First-principles data

## monoclinic HfTiSe₃Te (Cm)
r2SCAN+rVV10 results
ΔEf: -1.3 eV per atom

## monoclinic Ca₂Pd₂TeSeO₁₂ (C2)
DFT-r2SCAN results
remark: doubtful
directionally averaged hole effective mass (harmonic mean): 4.637 mₑ

## tetragonal CuSc₄AlTe₈ (P4̄2m)
PET-OMat-S (machine-learned potential) results
remark: without LO-TO splitting
highest optical phonon frequency at Γ: 294 1/cm

## orthorhombic Ag₂MgCl₂Br₂ (Cmmm)
SevenNet-0+D3(BJ) (machine-learned potential) results
Hill shear modulus: 6.94 GPa
E_VRH: 19.37 GPa
ν_VRH: 0.396
polycrystalline longitudinal sound velocity: 2.974 km/s
vt (polycrystal): 1.234 km/s
Debye temperature ΘD from the average sound velocity: 143.1 K

## monoclinic Mg₃ZnHf₄Co₆ (Pm)
DFT-PBEsol results
ΔEf: -0.1 eV per atom

## tetragonal FeCo₂Rh (I4/mmm)
DFT-PBEsol results
density: 9.985 g cm⁻³
⟨dNN⟩: 2.523 Å
length of lattice vector a: 3.568 Å
c-axis length: 7.228 Å
shortest interatomic distance involving Rh: 2.523 Å

## WMo5N3 (P3m1)
PET-MAD-S 1.6 (machine-learned potential) results
V/N: 12 Å^3/atom

## tetragonal Fe₂Pd₉Cu (P4/mmm)
mTASK results
calculated VBM–CBM gap: 0.0 eV

## MnAg2 (Pnma)
DFT-PBEsol results
net spin moment: 0.0 μB per atom

## Y2CoMnO6 (R-3)
HSEsol results
net spin moment: 0.4 μB per atom

## tetragonal TaGe₂ (I4/mmm)
DFT-r2SCAN results
bulk elastic modulus: 161 GPa

## RbCNS (Pbcm)
HSE06@PBE results
calculated VBM–CBM gap: 5.3 eV

## monoclinic Ag₂HgSnSe₂Te₂ (C2)
DFT-r2SCAN results
length of lattice vector a: 14.04 Å
unit cell dimension b: 6.261 Å
c-axis length: 6.242 Å
density: 6.368 g cm⁻³
⟨dNN⟩: 2.661 Å
angle between the a and c axes of the conventional cell: 115.6 degrees

## hexagonal TaW₄MoN₆ (P6̄m2), (112̄0)-plane biaxial strain: -1.5%
DFT-r2SCAN results
length of lattice vector a: 2.853 Å
c-axis length: 17.03 Å
density: 14.97 g cm⁻³
⟨dNN⟩: 2.156 Å
shortest bond length from Ta to its first coordination sphere: 2.189 Å
longest Ta–neighbour distance in the first coordination sphere: 2.204 Å

## NiCo2 (Fd-3m)
BEEF-vdW results
single-crystal elastic constant C44: 84.17 GPa
maximum local spin moment: 1.766 μ_B
ν_VRH: 0.315
polycrystalline longitudinal sound velocity: 5.675 km/s
vt (polycrystal): 2.949 km/s
Debye temperature ΘD from the average sound velocity: 432.9 K

## orthorhombic TiNi₂Si₆ (Immm)
DFT-r2SCAN results
density of states within about 0.2 eV of the Fermi energy: 0.406 states/eV per atom

## BaLa2Pt (R-3m)
AM05 results
density of states within about 0.2 eV of the Fermi energy: 1.319 states/eV per atom
mean Fermi velocity ⟨vF⟩: 2.142 10⁵ m/s

## trigonal SiBi₄Te₇ (P3̄m1), at 8 GPa
DFT (LDA) results
calculated VBM–CBM gap: 0.0 eV

## InSe, freestanding sheet
vdW-DF-C09 results
ionization potential: 5.9 eV

## tetragonal Y₂RuZnC (P4/mmm)
optPBE-vdW results
density of states within about 0.2 eV of the Fermi energy: 0.330 states/eV per atom

## monoclinic BaSrSn₄ (P2/m)
DFT-PBEsol results
V/N: 33 Å^3/atom

## orthorhombic Ga₂GeTe (Fdd2), I4̄2d site ordering
MACE-MPA-0 (machine-learned potential) results
V/N: 27 Å^3/atom

## monoclinic Mg₂SiO₄ (C2/m)
MACE-MPA-0+D3(BJ) (machine-learned potential) results
ΔEf: -2.8 eV per atom
observed: Mg2SiO4 (olivine, Pnma): formation enthalpy = -508.2 kcal/mol (298 K)

## trigonal Y₃PtCd₂ (P3̄m1)
DFT-r2SCAN results
length of lattice vector a: 5.120 Å
c-axis length: 6.347 Å
density: 7.913 g cm⁻³
⟨dNN⟩: 3.091 Å

## tetragonal MgSc₃Ni₂ (P4/mmm)
PET-OMat-S (machine-learned potential) results
single-crystal elastic constant C44: 44.87 GPa
ν_VRH: 0.288
polycrystalline longitudinal sound velocity: 5.337 km/s
vt (polycrystal): 2.912 km/s
Debye temperature ΘD from the average sound velocity: 365.5 K

## trigonal NaLiZnO₂ (P3m1), -3.6% axial strain in the [0001] direction
TASK results
directionally averaged hole effective mass (harmonic mean): 1.949 mₑ

## tetragonal HfNi₂Zn (P4/mmm)
MS0 results
density of states within about 0.2 eV of the Fermi energy: 0.620 states/eV per atom
mean Fermi velocity ⟨vF⟩: 4.154 10⁵ m/s

## trigonal Sr₂TeCl₂ (P3̄m1), cell parameters taken from Ca₂TeCl₂
r2SCAN+rVV10 results
average electron effective mass: 0.47 mₑ

## orthorhombic Sn₂Te₂Se (Cmc2₁), -1.5% axial strain in the [100] direction
DFT-PBEsol results
length of lattice vector a: 4.083 Å
unit cell dimension b: 23.81 Å
c-axis length: 5.957 Å
density: 6.557 g cm⁻³
⟨dNN⟩: 2.907 Å
shortest bond length from Se to its first coordination sphere: 2.788 Å

## monoclinic ThZrTiO₆ (Cm), +0.8% axial strain in the [100] direction
DFT-HSE06 results
calculated VBM–CBM gap: 5.0 eV

## orthorhombic Pt₄NiAl₂Ru₃ (Amm2)
HISS results
density of states within about 0.2 eV of the Fermi energy: 0.487 states/eV per atom

## tetragonal V₅Al₄ (I4/mmm), (110)-plane biaxial strain: -1%
DFT-r2SCAN results
density of states within about 0.2 eV of the Fermi energy: 0.526 states/eV per atom
strain energy Es: 2.521 meV/atom
half-trace of the in-plane stress tensor (compression negative): -2.891 GPa